Calculations on Hf2ZrTiO8 in P2 ([001] axis strained uniaxially by +1.6%) with PBEsol yield a volume of 13 Å³ per atom.

With MACE-MPA-0 (machine-learned potential), we obtain for SbBO3 in P21/m a volume of 15 Å³ per atom.

Calculations on Hf3WO8 in Cmmm ((001) biaxial strain, ε = -1.5%) with PET-MAD-S 1.6 (machine-learned potential) yield a volume of 12 Å³ per atom.

With PBE, we obtain for ordered Hf0.5Ti0.5O2 in C2/m a volume of 13 Å³ per atom.